Simulation summary

Crystal & Symmetry & Case & Theory & Cohesive energy [eV per atom] & experimental value \\
\hline
β-Ga2O3 & C2/m & on the r2SCAN structure & RPA & 4.71 & cohesive energy 4.9031 eV per atom (β, monoclinic, 0 K) \\
bcc Fe & - & - & r²SCAN+rVV10 & 4.92 & cohesive energy 406 kJ/mol (enthalpy of atomisation) \\
Re$_3$B & Cmcm & - & r2SCAN & 7.31 & - \\
NaCl-type HfC & - & based on the r2SCAN crystal structure & RPA & 7.77 & cohesive energy 380 kcal/mol \\
orthorhombic GeS & - & - & r²SCAN+rVV10 & 3.85 & cohesive energy 715 kJ/mol (heats of formation) \\
Ru$_2$Ge$_3$ & P$\bar{4}$c2 & - & r2SCAN & 5.17 & - \\
AlO(OH) & Pmn2$_1$ & - & r²SCAN+rVV10 & 5.47 & - \\
zero-dimensional perovskite Cs4PbBr6 & R-3c & - & r²SCAN+rVV10 & 3.18 & - \\
ferberite (FeWO$_4$) & - & - & r2SCAN & 6.04 & - \\
TlAsS$_2$ & P2$_1$/c & - & r2SCAN & 3.03 & - \\
zabuyelite (Li$_2$CO$_3$) & C2/c & - & r2SCAN & 5.24 & - \\
Li3N & P6/mmm & - & r²SCAN+rVV10 & 2.88 & - \\
ZnSb2O6 & P42/mnm & - & r2SCAN & 4.23 & - \\
KB$_3$O$_5$ & P2$_1$/c & - & r2SCAN & 6.32 & - \\
FeSi-type PdGa & - & - & r2SCAN & 4.13 & - \\
monoclinic AlCl₃ & No. 12 & - & r2SCAN & 3.64 & cohesive energy 1395.6 kJ/mol, or 3.6161 eV per atom (298 K, standard enthalpy of atomisation) \\